Computed values

TiPBr [P3m1] by r2SCAN+D3(BJ)-ATM → computed VBM–CBM gap 1.42 eV
(100) ZrHfO4 surface [Cmmm], slab thickness = 13.7 Å by r2SCAN → surface energy σ 1.12 J m-2
Ge15P [Fmm2], middle pair by PBEsol → shortest P–P distance 4.287 angstrom
AgTePS [Cc] by PBEsol → formation energy 0.00 eV per atom
MoIrO5 [Amm2] by PBE → lowest ω_opt(Γ) (< 0 if imaginary) 78.62 1/cm
SrSi2 [R-3m], neutral Sr vacancy, 36-atom cell, Si-rich by PBE (remark: doubtful: it includes the strain energy of another functional's geometry) → formation enthalpy 1.14 eV
MoCrN2 [P63/mmc] by PET-OMat-S (machine-learned potential) → average volume per atom 9.1 Å³/atom
CaMgCl4 [C2/m], O substituting for Cl (next to 1 Ca and 2 Mg), 1 in 24 by PBE+D3(BJ) → a 13.43 angstrom, b 3.830 angstrom, lattice constant c 6.642 angstrom, average bond length at the dopant site (3 nearest neighbors) 2.173 angstrom, relative change in volume per atom -0.660 %